First-principles data

## dangling bond on twofold Si-coordinated N with F added near the Si₄O₅N₂/Si(001) interface, d_int = 4.5 Å (in a-Si₄O₅N₂, from interface #2)
DFT-HSE06 results
remark: one site in one model
net spin magnetic moment in charge state 0: 0.00 μB
length of the shortest bond formed by the F atom, with N, charge state 0: 1.43 Å
IAO partial charge on F (charge state 0): -0.23 e

## antipolar orthorhombic (Pbca) HfO2 with Gd on 6.25% of the cation sites, Ce on 3.12% of the cation sites and compensating vacancies on 1.56% of the O sites, stress-free, one quasi-random Hf29Gd2CeO63 cell
r2SCAN+rVV10 results
average Bader charge of Gd: 2.21 e
average Bader charge of Hf: 2.73 e
average Bader charge of Ce: 2.40 e
average Bader charge of O: -1.36 e

## the gas-phase dissociative ionization e⁻ + Rh(CO)2 → Rh(CO) + CO⁺ + 2 e⁻
B2GP-PLYP-D3(BJ)//ωB97X-D3(BJ) results
remark: not checked against measurements
0 K thermochemical limit for the reaction: 15.64 eV

## the reaction CH3CH2C(O)CHCHCHCH* + O* → CH3CHC(O)CHCHCHCH* + OH* on Rh(111)
rev-vdW-DF2 results
remark: the barrier may be too low, as DFT didn't follow the whole path
C-H bond length in the transition state (breaking bond): 1.60 Å
dTS(H-O), forming bond: 1.08 Å
magnitude of the TS imaginary frequency with the slab atoms held fixed: 82 cm-1
net Bader charge on the adsorbate in the activated complex: -1.16 e
ΔZPE‡ (forward): -0.12 eV

## aqueous conversion of [Ce(SO4)(H2O)7]⁺ (dodecahedral, doublet, ligand bound by 1 sulfuryl O) to [Ce(SO4)(H2O)7]⁺ (capped square antiprismatic, doublet, ligand bound by 2 sulfuryl O), ligand, in any protonation state: sulfate
LC-ωPBE-D3(BJ)/SMD//B3LYP-D4 with no outer waters results
remark: not checked against measurements
Gibbs energy change under standard-state conditions at 25 °C: 5.3 kJ/mol

## hydroxylated α-cristobalite SiO₂(101) (single silanols, 4.9 OH/nm²), Hf atom (in C2H8AlHfO3; bonded to 3 O, and to 2 O of the surface) of the adsorbed product of the step Hf-O-H* + AlMe3 → Hf-O-AlMe2* + CH4 (earlier: HfCl4 binds at O-H and loses Cl as HCl, then H2O replaces the grafted group's Cl with OH, releasing HCl (three times)), coverage 0.61 × 10¹⁴ cm⁻²
r2SCAN ΔSCF on r2SCAN+rVV10 geometries results
remark: its lab check passed, but had no case like this; its calibration, in a metal, may not carry over; the product may have lower forms; less sure for a transition metal in a compound
binding energy Eb of the hafnium 4f7/2 level with respect to the vacuum level of the surface without adsorbates (calibrated to one measured line): 22.92 eV

## the gas-phase dissociation CF3CH2OCF2CHF2⁻ (in loosely held pieces) → CHF2CF2O + CF3CH2⁻, parent molecule: 1,1,2,2-tetrafluoroethyl 2,2,2-trifluoroethyl ether
ωB97M-V//ωB97X-D3(BJ) results
remark: not checked against measurements
dissociation energy D_0: 3.24 eV

## cyclo[CCHCHCHCH] adsorbed on Ni/Si-terminated NiSi(111) precovered with 13.0 Si per nm², slab cell with a surface area of 1.16 nm²
r2SCAN+rVV10//rev-vdW-DF2 results
remark: the same calculation in rev-vdW-DF2 missed its lab check on clean surfaces
E_f (vs. CH₄(g), H₂(g)): 6.36 eV
adsorption energy relative to that on the clean surface (positive = destabilized): 0.56 eV

## RuO₄ at the mono-H-terminated Si(111) surface, one H per topmost Si, coverage 0.87 per nm², reacted: split into Ru (on Si), 2 × OH (with H from the surface, on Si) and 2 × O (on Si), 4 Ru-O bonds opened
ωB97M-V//r2SCAN+rVV10 results
remark: not checked against measurements; other products may be lower
reactive adsorption energy relative to the gas-phase molecule (negative = exothermic): -8.05 eV

## Ta–ligand bond scission (Ta((CH₃)₃CNH₂)(NH₂)* → Ta(NH₂)* + (CH₃)₃CNH₂*) on the N termination of ε-TaN(10-11)
rev-vdW-DF2 results
remark: this method puts whole depositions too far uphill
ΔE_rxn (species adsorbed separately): -0.25 eV

## single Al atom inserted into an amorphous SiCN:H network with 21 at.% H, charge state q = 0, lowest-energy site per supercell, averaged over supercells
HSE06 on r2SCAN geometries results
remark: not checked against measurements; the glass is a bond-switching model; the guest binds to a flaw of the glass in some cells; an electronic state is unsure
solution energy with a gas-phase Al atom as reference: -5.52 eV

## wurtzite GaN with Ca on 8.33% of the cation sites and Zr on 8.33% of the cation sites, stress-free, one quasi-random Ga40Ca4Zr4N48 cell
r2SCAN+rVV10 results
remark: not checked against measurements
vL along c at constant D: 7.34 km/s

## clean amorphous Al₂O₃ surface, Cl atom (bonded to Hf; Cl-Hf 2.35 Å) of intact adsorbed HfCl4, coverage 0.90 × 10¹⁴ cm⁻²
r2SCAN on r2SCAN+rVV10 geometries results
remark: one small patch, and a learned potential made the glass; at best metastable, as a reacted form is lower
Bader charge on Cl in the ground state: -0.61 e
final-state Bader charge of Cl, including the core-hole charge: 0.10 e
increase in the adsorbate's Bader electron population with the core hole (an overestimate of the charge transfer): 0.20

## gas-phase reaction CH3N(CH3)CH2CHNCH3 → HN(CH3)2 + CH2CHNCH2
ωB97M-V//PBE0-D3(BJ) results
remark: not checked against measurements
ΔH_rxn at 298 K: 84.4 kJ/mol

## Si₄O₅N₂ in the amorphous state, one He atom, most stable site in a single supercell, center 2.86 Å from the nearest unperturbed host atom, shortest guest–host distance d(He–O) = 2.87 Å
r2SCAN on r2SCAN+rVV10 geometries results
remark: not checked against measurements; a learned potential made the glass
binding energy of the dissolved species in the host (free gas as zero, negative if bound): 0.01 eV

## amorphous gallium zinc oxide with an atomic Ga:Zn ratio of 5:1, O atom (bonded to 2 Ga and 1 Zn; 2.79 Å from the defect) at interstitial H (charge +1; as a hydroxyl; nearest metals Ga at 2.5 Å, Zn at 2.6 Å, Ga at 2.8 Å, Ga at 3.4 Å and Zn at 3.5 Å)
LAK on r2SCAN geometries results
remark: such values missed their lab check; a learned potential made the glass; includes a lasting rearrangement of the glass
¹⁷O NMR quadrupolar coupling parameter C_Q: 5.68 MHz

## monoclinic hafnium oxide (No. 14), Fe interstitial (Feᵢ), charge +2, spin 2, about Ci symmetry, nucleus: Hf with 7 O at 2.03 to 2.24 Å, 3.79 Å from the atom with the most spin, mean of 2 alike
r2SCAN on HSE06 geometries results
local spin population from Voronoi analysis: 0.005 electrons

## amorphous In-Ga-Zn oxide (In:Ga:Zn = 1:1:2), O atom (bonded to 2 In and 2 Zn; 2.64 Å from the defect) at an O vacancy (charge 0; the missing O was bonded to 3 In and 1 Zn; nearest metals In at 1.8 Å, Zn at 1.8 Å, In at 2.2 Å, In at 2.9 Å and Zn at 3.7 Å)
HSE06 on r2SCAN geometries results
remark: such values missed their lab check; a learned potential made the glass
¹⁷O NMR quadrupolar coupling parameter C_Q: 2.33 MHz

## the reaction CCHC(CHC)CHC* → CCHCCHC* + CHC* on Ni(111)
harmonic transition-state theory on optB88-vdW//rev-vdW-DF2 results
remark: the same calculation in rev-vdW-DF2 missed its lab check on barriers
decadic logarithm of the forward rate coefficient in s⁻¹ at 200 °C: 0.3
decadic logarithm of the forward rate coefficient in s⁻¹ at 300 °C: 2.6
decadic logarithm of the forward rate coefficient in s⁻¹ at 400 °C: 4.3
300 °C reverse rate constant per site at unit coverages, log10(k/s⁻¹): 3.9

## bare Cu(111), reaction H2 → H* + H*, 0.88 nm² cell, gas at 10 Pa
transition-state theory on r2SCAN+rVV10 results
remark: this method missed its lab check on barriers; assumes that the H is carried off
log10 of the site-normalised net rate (s⁻¹) at 150 °C, parallel reactions not considered: -0.3
log10 of the site-normalised net rate (s⁻¹) at 250 °C, parallel reactions not considered: 0.4
log10 of the site-normalised net rate (s⁻¹) at 350 °C, parallel reactions not considered: 0.8
log10 of the site-normalised net rate (s⁻¹) at 450 °C, parallel reactions not considered: 1.2

## Si-Si bond cleavage in SiH(SiH₃)(OH)-SiH₃ (a cluster model of silicon) by HF₂⁻ in aqueous solution, 3 added explicit waters, c(etchant) = 1 mol/L, along the associative path
r2SCAN-D4/SMD//B3LYP-D4 results
remark: this method missed its lab check
free energy of activation ΔG_act (25 °C, max. rise from reactants or any prior minimum): 59.3 kJ/mol
common logarithm of the transition-state theory (TST) rate per bond per second in 1 molar etchant at 25 °C: 2.4

## OH/NH-terminated β-Si₃N₄(0001) with 6.0 OH nm⁻² and 6.0 NH nm⁻², C atom (in C8H25HfN4; bonded to 3 H and N; C-N 1.44 Å; one of 6 alike) of reacted Hf(NMe2)4 (turned into C8H25HfN4 (with H from the slab, on O)), coverage 0.67 × 10¹⁴ cm⁻²
r2SCAN ΔSCF on r2SCAN+rVV10 geometries results
remark: not checked against measurements; the surface is metastable, as it has a lower form; other products may be lower
C 1s XPS peak shift in binding energy, with C bonded to 3 H and one N in vapor-phase Hf(NMe2)4 set to zero: -0.28 eV
initial-state C 1s CLS vs C bonded to 3 H and N in Hf(NMe2)4(g): 0.51 eV
core-hole screening contribution to the C 1s core-level shift with respect to C bound to 3 H and N in gas-phase TDMAH: -0.79 eV

## the intermediate in the aqueous cleavage of the Si-C bond of Si(OH)3-CH2NH2 (a cluster model of a low-k film, as made or after a plasma) by F⁻, 3 further explicit waters, etchant at 1 mol/L, associative path; at this point: adduct
B3LYP-D4/C-PCM results
interatomic distance r(Si-C) for the bond to the departing group: 1.966 Å
silicon–fluorine distance in the new bond: 1.819 Å
angle θ between the newly formed bond and the bond to the leaving group (LG): 169 degrees

## TiN(100) (clean surface), reaction benzotriazole → C6H4N3* + H* (by N-H scission, with the H going to the surface's N), in-plane cell area 1.16 nm²
optB88-vdW//r2SCAN+rVV10 results
remark: not checked against measurements
reaction energy with the products still adsorbed, referenced to the separated reactants: -1.52 eV